DFT results

crystal & theory & interface energy [J/m²] \\
\hline
AuSn/InP(001) & r²SCAN & 0.64 \\